Calculated properties

| compound | symmetry | functional | formation energy [eV per atom] |
|---|---|---|---|
| KLuO2 | No. 194 | AM05 | -2.84 |